When the (010) surface of Pb2Bi2Te5 in Cm (12.7 Å film) is calculated with PET-OMAD-S (machine-learned potential), the surface energy is 0.14 J/m².

When the (010) surface of TiTaSi2 in Immm (9.1 Å film) is calculated with LDA (remark: doubtful: it includes the strain energy of another functional's geometry), the surface energy is 1.71 J/m².